{"formula": "molybdenite (MoS2)", "sg": "P6_3/mmc, hexagonal", "case": "(V_{Mo} + V_{S}) complex, 2H polytype, at the measured lattice, charge 0, atom: S with 2 Mo at 2.28 Å, part of the defect", "xc": "r2SCAN ΔSCF", "remark": "such values missed their lab check, which had only other elements; less sure, as charge may have moved towards the hole", "core-level S 2p binding-energy shift (relative to the perfect crystal) [eV]": 0.06, "final-state (screening) part of the S 2p shift (relative to the perfect crystal) [eV]": -0.20}
{"formula": "tungstenite (WS2)", "sg": "P6_3/mmc, hexagonal", "case": "C_{S} center, 2H polytype, at the measured lattice, charge 0, atom: S with 3 W at 2.39 to 2.41 Å, 4.0 Å from the defect", "xc": "r2SCAN ΔSCF", "remark": "such values missed their lab check, which had only other elements", "core-level S 2p binding-energy shift (relative to the perfect crystal) [eV]": -0.09, "initial-state part of the S 2p shift (relative to the perfect crystal) [eV]": -0.08, "final-state (screening) part of the S 2p shift (relative to the perfect crystal) [eV]": -0.01}
{"formula": "α-quartz SiO2", "case": "(B_{Si} + S_{O}) complex, charge -1, atom: S with 1 B at 2.02 Å and 1 Si at 2.04 Å, part of the defect", "xc": "r2SCAN ΔSCF", "remark": "such values missed their lab check, which had only other elements", "core-level S 2p binding-energy shift (relative to S on O's site at charge 0) [eV]": -2.09, "initial-state part of the S 2p shift (relative to S on O's site at charge 0) [eV]": -1.95, "final-state (screening) part of the S 2p shift (relative to S on O's site at charge 0) [eV]": -0.14}